DFT results

Task: estimate the r2SCAN ΔSCF on r2SCAN+rVV10 geometries result for an O atom (in OH; bonded to H, and to Ti of the surface) of the adsorbed product of the step H2O → OH* + H* (H2O dissociates at a bond to H) on pristine rutile TiO$_{2}$(110) (surface coverage 0.87 nm⁻²) (remark: not checked against measurements; the product may have lower forms).
Answer: shift in O 1s core ionisation energy relative to oxygen attached to 2 H in H$_{2}$O gas -2.84 eV, ΔBE_initial(O 1s) vs. O bonded to 2 H in H$_{2}$O(g) 0.97 eV and core-hole screening part of the O 1s CLS relative to O coordinated to 2 H in an isolated H$_{2}$O molecule -3.81 eV

Q: What does LAK ΔSCF on r2SCAN geometries give for an O atom (neighbours In at 2.10 Å (which has 5 O), In at 2.11 Å (3 O), In at 2.29 Å (6 O); 2.41 Å from the defect) at an O vacancy (charge 0; the missing O was bonded to 4 In; nearest metals In at 1.7 Å, In at 2.4 Å, In at 2.5 Å, In at 2.8 Å and Zn at 3.7 Å) in In-Zn-O in the amorphous phase (In:Zn at. ratio 2:1) (remark: not checked against measurements; a learned potential made the glass; includes a lasting rearrangement of the glass)?
A: The O 1s BE shift vs. mean O BE of the defect-free film is -0.51 eV.

Q: What does r2SCAN ΔSCF give for an O atom (neighbours Ga at 1.88 Å (which has 4 O), Ga at 1.96 Å (4 O), Zn at 2.15 Å (3 O), In at 2.16 Å (5 O); 2.33 Å from the defect) at an O vacancy (charge 0; the missing O was bonded to 2 In, 1 Ga and 1 Zn; nearest metals Zn at 1.7 Å, Ga at 2.0 Å, In at 2.4 Å, In at 2.6 Å and Ga at 3.2 Å) in amorphous In-Ga-Zn-O (In:Ga:Zn = 4:1:1) (remark: not checked against measurements; a learned potential made the glass)?
A: The O 1s BE shift vs. mean O BE of the defect-free film is 1.24 eV.

Q: What does PBEsol ΔSCF on r2SCAN geometries give for Ga on Al's site next to Hf on Al's site in α-Al2O3 (R-3c) (charge -1, atom: O with 2 Al at 1.77 to 1.78 Å and 1 Hf at 2.03 Å, 2.0 Å from the defect) (remark: such values missed their lab check)?
A: The O 1s core-level shift relative to the perfect crystal is -1.53 eV.

Q: What does LAK ΔSCF on r2SCAN geometries give for an O atom (of a hydroxyl; neighbours In at 2.17 Å (which has 6 O), In at 2.29 Å (5 O), In at 2.38 Å (6 O); H at 0.985 Å; 0.98 Å from the defect) at interstitial H (charge -1; as a hydroxyl; nearest metals In at 2.4 Å, Ga at 2.4 Å, In at 2.6 Å, In at 2.6 Å and In at 3.1 Å) in amorphous In-Ga oxide (In:Ga = 2:1) (remark: a learned potential made the glass; metals trap two of the electrons, and in HSE06 such forms are almost never as stable as charge +1; includes a lasting rearrangement of the glass; without the cell's charged background, about 0.2 eV higher per unit of positive charge)?
A: The O 1s BE shift vs. mean O BE of the defect-free film is 1.58 eV.

Task: estimate the HSE06 ΔSCF result for an O atom (bonded to 3 Hf at 1.96 to 2.20 Å; 4.5 Å from the defect's centre; 2.2 Å into the amorphous HfO2 from the interface) at an O vacancy (charge 0; 2.7 Å into the amorphous HfO2 from the interface) in a stack of HfO$_{2}$-on-silicon system with (001) substrate orientation (remark: atoms' shifts narrowly missed their lab check; one small model of the interface).
Answer: O 1s chemical shift relative to the same atom in the absence of the defect 0.03 eV

Q: What does r2SCAN ΔSCF give for an O atom (of a hydroxyl; neighbours Ga at 1.83 Å (which has 4 O), In at 2.19 Å (6 O); H at 0.974 Å; 0.97 Å from the defect) at interstitial H (charge -1; as a hydroxyl; nearest metals Ga at 2.5 Å, In at 2.7 Å, Ga at 2.8 Å, Ga at 3.0 Å and In at 3.1 Å) in In-Ga-O in the amorphous phase (In:Ga at. ratio 1:2) (remark: a learned potential made the glass; metals trap two of the electrons, and in HSE06 such forms are almost never as stable as charge +1; without the cell's charged background, about 0.2 eV higher per unit of positive charge)?
A: The O 1s BE shift vs. mean O BE of the defect-free film is 1.04 eV.

Task: estimate the PBEsol ΔSCF on r2SCAN geometries result for a Vac$_\text{Hf}$-Ti$_\text{Hf}$ pair in zircon-type hafnium silicate (charge -2, atom: O with 1 O at 1.49 Å, 1 Si at 1.71 Å and 1 Hf at 2.32 Å, 2.3 Å from the defect) (remark: such values missed their lab check; less sure, as charge may have moved towards the hole).
Answer: O 1s core-level shift relative to the perfect crystal 1.73 eV

Q: What does LAK ΔSCF on r2SCAN geometries give for an O atom (neighbours In at 2.08 Å (which has 5 O), In at 2.10 Å (6 O), In at 2.13 Å (5 O); 2.38 Å from the defect) at an O vacancy (charge +2; the missing O was bonded to 3 In and 1 Ga; nearest metals In at 2.1 Å, Ga at 2.2 Å, In at 2.3 Å, In at 2.6 Å and Ga at 3.4 Å) in In-Ga-O in the amorphous phase (In:Ga at. ratio 1:1) (remark: not checked against measurements; a learned potential made the glass; without the cell's charged background, about 0.2 eV higher per unit of positive charge)?
A: The O 1s BE shift vs. mean O BE of the defect-free film is -0.10 eV.

Task: estimate the PBEsol ΔSCF on HSE06 geometries result for an O atom (bonded to 3 Hf at 2.00 to 2.14 Å; 2.7 Å from the defect's centre; 5.0 Å into the amorphous HfO2 from the interface) at interstitial H (charge +1; 5.7 Å into the amorphous HfO2 from the interface) in a stack of amorphous HfO$_{2}$/amorphous InGa$_{3}$Zn$_{2}$O$_{8}$ heterostructure (remark: atoms' shifts narrowly missed their lab check; one small model of the interface; includes a wider rearrangement of the stack).
Answer: E$_{B}$ − ⟨E$_{B}$⟩ for O 1s (average taken inside the amorphous HfO$_{2}$ without the defect) 0.18 eV, initial-state component of the O 1s binding-energy shift, referenced to the average peak position inside the pristine a-HfO$_{2}$ 0.11 eV and final-state contribution to the O 1s core-level shift relative to the mean line inside defect-free amorphous HfO$_{2}$ 0.07 eV

Q: What does HSE06 ΔSCF on r2SCAN geometries give for an O atom (neighbours Ga at 1.84 Å (which has 4 O), Ga at 1.90 Å (5 O), Ga at 2.01 Å (5 O)) in a-Ga$_{2}$O$_{3}$ (pristine, quenched model 7) (remark: not checked against measurements; a learned potential made the glass)?
A: The O 1s BE shift vs. mean O BE of the defect-free film is -0.74 eV.

Q: What does r2SCAN ΔSCF give for an O atom (bonded to 3 Al at 1.75 to 1.84 Å; 2.8 Å from the defect's centre; 3.6 Å into the amorphous Al2O3 from the electrode's outer plane) at interstitial O (2.0 Å into the amorphous Al2O3 from the electrode's outer plane) in a stack of amorphous Al$_{2}$O$_{3}$ sandwiched between TaN(001) electrodes with 4.8 additional O atoms/nm² (remark: atoms' shifts narrowly missed their lab check; one small model of the interface; the stack has a lower, rebuilt form; includes a wider rearrangement of the stack; atoms move off their sites; the shift's zero is unsure by a few tenths of an eV)?
A: The O 1s BE shift (reference: mean peak position in defect-free amorphous Al$_{2}$O$_{3}$, 3–5.5 Å from the metal) is -0.93 eV.

Q: What does HSE06 ΔSCF on r2SCAN geometries give for an O atom (of a hydroxyl; neighbours Zn at 2.01 Å (which has 4 O), Zn at 2.13 Å (4 O), In at 2.28 Å (5 O); H at 1.031 Å; 1.03 Å from the defect) at interstitial H (charge -1; as a hydroxyl; nearest metals Zn at 2.3 Å, In at 2.5 Å, Zn at 2.5 Å, In at 2.7 Å and In at 3.0 Å) in amorphous In-Ga-Zn-O (In:Ga:Zn = 3:1:1) (remark: a learned potential made the glass; metals trap two of the electrons, and in HSE06 such forms are almost never as stable as charge +1; without the cell's charged background, about 0.2 eV higher per unit of positive charge)?
A: The O 1s BE shift vs. mean O BE of the defect-free film is 0.57 eV.

Task: estimate the PBEsol ΔSCF on HSE06 geometries result for an O atom (bonded to 2 Zr at 1.94 to 1.96 Å with an angle of 164°; 2.5 Å from the defect's centre; 3.3 Å into the amorphous ZrO2 from the interface) at an O vacancy (charge +1; spin moment 1 μB; 5.7 Å into the amorphous ZrO2 from the interface) in a stack of amorphous ZrO2 on amorphous Al2O3 (remark: atoms' shifts narrowly missed their lab check; one small model of the interface; the mean of any spin-split line).
Answer: O 1s chemical shift relative to the same atom in the absence of the defect 0.27 eV

Task: estimate the HSE06 ΔSCF on r2SCAN geometries result for a Sc$_\text{Hf}$-Sc$_\text{Hf}$ pair in monoclinic hafnia (P2$_{1}$/c) (charge 0, atom: O with 1 O at 1.49 Å, 2 Hf at 2.20 Å and 1 Sc at 2.26 Å, 2.3 Å from the defect) (remark: such values missed their lab check).
Answer: O 1s XPS chemical shift vs. the equivalent site in the defect-free crystal 2.95 eV and O 1s core-level shift with respect to the site-averaged pristine bulk value 2.69 eV

Task: estimate the HSE06 ΔSCF on r2SCAN geometries result for an O atom (neighbours Ga at 1.87 Å (which has 4 O), Zn at 1.94 Å (4 O), In at 2.13 Å (5 O); 2.86 Å from the defect) at an O vacancy (charge +2; the missing O was bonded to 1 In and 2 Zn; nearest metals Zn at 1.9 Å, Zn at 2.2 Å, Zn at 2.6 Å, In at 3.0 Å and In at 3.4 Å) in amorphous In-Ga-Zn-O (In:Ga:Zn = 1:1:4) (remark: not checked against measurements; a learned potential made the glass; without the cell's charged background, about 0.2 eV higher per unit of positive charge).
Answer: O 1s BE shift vs. mean O BE of the defect-free film -0.28 eV

Task: estimate the r2SCAN ΔSCF result for an O atom (neighbours In at 2.07 Å (which has 5 O), In at 2.08 Å (5 O), In at 2.08 Å (6 O)) in amorphous In-Zn oxide (In:Zn = 5:1) (defect-free, quenched sample 6) (remark: not checked against measurements; a learned potential made the glass).
Answer: O 1s BE shift vs. mean O BE of the defect-free film -0.16 eV

Q: What does LAK ΔSCF on r2SCAN geometries give for an O atom (of a hydroxyl; neighbours Zn at 2.03 Å (which has 5 O), Zn at 2.20 Å (4 O), In at 2.28 Å (5 O); H at 0.968 Å; 0.97 Å from the defect) at interstitial H (charge +1; as a hydroxyl; nearest metals Zn at 2.5 Å, Zn at 2.6 Å, In at 2.8 Å, In at 2.8 Å and In at 3.2 Å) in amorphous In-Ga-Zn oxide (In:Ga:Zn = 2:1:2) (remark: a learned potential made the glass; includes a lasting rearrangement of the glass; without the cell's charged background, about 0.2 eV higher per unit of positive charge)?
A: The O 1s BE shift vs. mean O BE of the defect-free film is 1.43 eV.

Q: What does LAK ΔSCF on r2SCAN geometries give for the O atom (of those within 4 Å) whose 1s level changes most at an O vacancy holding two H (charge 0) in amorphous In-Ga-Zn oxide (In:Ga:Zn = 2:1:3) (remark: not checked against measurements; a learned potential made the glass)?
A: The O 1s core-level shift (CLS) averaged over 7 sites and referenced to the mean O binding energy in the defect-free film is -0.03 eV, the O 1s chemical shift with respect to the average O 1s binding energy in the defect-free film, lowest of 7 sites is -0.44 eV, the O 1s core-level binding energy shift relative to the O average in the defect-free film (maximum over 7 sites) is 0.42 eV and the site-to-site variation (1σ) in the O 1s core-level shift across 7 sites is 0.36 eV.

Q: What does LAK ΔSCF on r2SCAN geometries give for an O atom (neighbours In at 2.05 Å (which has 5 O), Zn at 2.07 Å (5 O), In at 2.07 Å (6 O), Zn at 2.31 Å (4 O); 2.65 Å from the defect) at interstitial H (charge -1; as H on metal; nearest metals Zn at 1.7 Å, Zn at 1.8 Å, In at 2.9 Å, Zn at 3.0 Å and Zn at 3.2 Å) in In-Zn-O in the amorphous phase (In:Zn at. ratio 1:2) (remark: not checked against measurements; a learned potential made the glass; usually not the lowest form at this charge; without the cell's charged background, about 0.2 eV higher per unit of positive charge)?
A: The O 1s BE shift vs. mean O BE of the defect-free film is -0.14 eV.

Task: estimate the PBEsol ΔSCF on r2SCAN+rVV10 geometries result for an O atom (bonded to H and Si, and to Ir of the surface; donating an H bond to O) of intact adsorbed SiMe3(OH) on Ir(111) slab with a p(2×2) array of O adatoms in threefold fcc positions (¼ monolayer) (surface coverage 0.98 nm⁻²) (remark: not checked against measurements).
Answer: core-level O 1s binding-energy shift (relative to O bonded to H and Si in gaseous SiMe3(OH), after adding the adsorbate-free surface's work function) -0.26 eV

Task: estimate the HSE06 ΔSCF on r2SCAN geometries result for an O atom (of a hydroxyl; neighbours Ga at 1.87 Å (which has 5 O), Ga at 1.94 Å (5 O); H at 0.994 Å; 0.99 Å from the defect) at interstitial H (charge +1; as a hydroxyl; nearest metals Ga at 2.4 Å, Ga at 2.4 Å, Ga at 2.6 Å, Zn at 2.7 Å and Zn at 3.1 Å) in Ga-Zn-O in the amorphous phase (Ga:Zn at. ratio 5:1) (remark: a learned potential made the glass; without the cell's charged background, about 0.2 eV higher per unit of positive charge).
Answer: O 1s BE shift vs. mean O BE of the defect-free film 1.11 eV

Q: What does r2SCAN ΔSCF give for an Y$_\text{Hf}$-Al$_\text{Zr}$ pair in ordered Hf$_{0.5}$Zr$_{0.5}$O$_{2}$ (Pc) (polar orthorhombic phase, Hf and Zr in alternate (001) planes, charge -2, atom: O with 1 Al at 1.86 Å, 1 Zr at 2.09 Å and 1 Y at 2.30 Å, 1.9 Å from the defect) (remark: such values missed their lab check)?
A: The O 1s XPS chemical shift vs. the equivalent site in the defect-free crystal is -0.71 eV, the O 1s core-level shift with respect to the site-averaged pristine bulk value is -0.93 eV, the initial-state O 1s binding-energy shift with respect to the corresponding site in the pristine crystal is -0.84 eV and the core-hole screening component of the oxygen 1s XPS chemical shift vs. the same crystallographic site in the defect-free crystal is 0.13 eV.

Task: estimate the PBEsol ΔSCF on r2SCAN+rVV10 geometries result for an O atom (bonded to C and Ru) of intact adsorbed Ru(acac)3 on clean Mo(110) (surface coverage 0.65 nm⁻²) (remark: not checked against measurements; partly dissociated, with a bond stretched by over 18%; at best metastable, as a reacted form is lower; a charge-transfer final state, so the main line may lie higher).
Answer: work-function-corrected O 1s binding energy shift vs. O with 2 bonded H neighbours in H$_{2}$O vapour (Φ of the adsorbate-free surface added) -3.61 eV